Simulation summary

DFT (PBEsol) run on Sr2PdGa3 intermetallic (P-6m2, No. 187) finished: volume = 24.4 Å³ per atom
r²SCAN+rVV10 run on CsBe2Cl5 (P31m) finished: volume = 24.0 Å³ per atom
HSE06 hybrid DFT run on NbTe4I (P-1, No. 2) finished: calculated band gap = 0.68 eV
r2SCAN meta-GGA run on MgMn2Sb2 (magnesium manganese antimonide) (P-3m1, No. 164) finished: largest atomic moment = 4.20 μB